HSE06 predicts that the (11-20) face of Ni3PdPt2 in P3m1 (6.7 Å film) (remark: doubtful: it includes the strain energy of another functional's geometry) has a surface energy of 1.8 J/m2.